Na1 Ni1 O8 S2 (space group P-3) by r2SCAN+U => volume 12 Å³ per atom
Ba3LaInSe6 (space group R-3c) by r2SCAN+rVV10 => volume 31 Å³ per atom